Computed values

Hf2Co3Ru [R-3m, #166] by DFT (r2SCAN) → volume scaling exponent of the magnetic moment 1.72, bulk modulus 187 GPa
Mn5Al [Cmmm] by DFT (r2SCAN) → volume scaling exponent of the magnetic moment 0.98, bulk modulus 73.0 GPa
CoNiGe [Pnma, #62] by DFT (r2SCAN) → volume scaling exponent of the magnetic moment 2.59, bulk modulus 181 GPa
LaYSc3 [C2/m] by DFT (r2SCAN) → volume scaling exponent of the magnetic moment 12.0, bulk modulus 42.8 GPa
Sc3CoAg2 [Cmmm, #65] by DFT (r2SCAN) → volume scaling exponent of the magnetic moment 1.01, bulk modulus 90.7 GPa
ZnPtRh2O6 [Cmmm, #65] by DFT (r2SCAN) → volume scaling exponent of the magnetic moment 0.91, bulk modulus 210 GPa
ScTiCo4 [F-43m, #216] by DFT (r2SCAN) → volume scaling exponent of the magnetic moment 1.56, bulk modulus 155 GPa
MoNi7 [P-6m2, #187] by DFT (r2SCAN) → volume scaling exponent of the magnetic moment 6.33, bulk modulus 234 GPa
EuSn3 [Pm-3m, #221] by DFT (r2SCAN) → volume scaling exponent of the magnetic moment 0.03, bulk modulus 51.2 GPa
Mg4MnPt5 [P4/mmm, #123] by DFT (r2SCAN) → volume scaling exponent of the magnetic moment 0.31, bulk modulus 144 GPa
TiNbVMo [F-43m, #216] by DFT (r2SCAN) → volume scaling exponent of the magnetic moment 1.44, bulk modulus 165 GPa
ScMnCo4 [F-43m, #216] by DFT (r2SCAN) → volume scaling exponent of the magnetic moment 0.66, bulk modulus 152 GPa
Eu2Cu(SO4)2(TeO3)2 [P-1] by DFT (r2SCAN) → volume scaling exponent of the magnetic moment 0.08, bulk modulus 53.0 GPa
Sc4C [P-3m1, #164] by DFT (r2SCAN) → volume scaling exponent of the magnetic moment 0.78, bulk modulus 63.0 GPa
MgIrO4 [P2_1/c, #14] by DFT (r2SCAN) → volume scaling exponent of the magnetic moment 1.10, bulk modulus 167 GPa
TiNbCo4 [F-43m, #216] by DFT (r2SCAN) → volume scaling exponent of the magnetic moment 1.70, bulk modulus 200 GPa
ZrTiPdAg [P4mm, #99] by DFT (r2SCAN) → volume scaling exponent of the magnetic moment 7.15, bulk modulus 124 GPa
Ni6GaGe [Fm-3m, #225] by DFT (r2SCAN) → volume scaling exponent of the magnetic moment 1.43, bulk modulus 209 GPa
Ti4CoBi2 [I4/mcm, #140] by DFT (r2SCAN) → volume scaling exponent of the magnetic moment 5.15, bulk modulus 85.3 GPa
Hf3Ti3CoTe2 [P-62m, #189] by DFT (r2SCAN) → volume scaling exponent of the magnetic moment 7.30, bulk modulus 131 GPa
ZrWMn [Imma] by DFT (r2SCAN) → volume scaling exponent of the magnetic moment 2.03, bulk modulus 167 GPa
PtCrSe4 [C2/m, #12] by r2SCAN+rVV10 → volume scaling exponent of the magnetic moment 0.34, bulk modulus 49.5 GPa
ScHfCoRu [P4mm] by DFT (r2SCAN) → volume scaling exponent of the magnetic moment 2.41, bulk modulus 148 GPa
Li4FePtO6 [C2, #5] by r2SCAN+U → volume scaling exponent of the magnetic moment 0.32, bulk modulus 108 GPa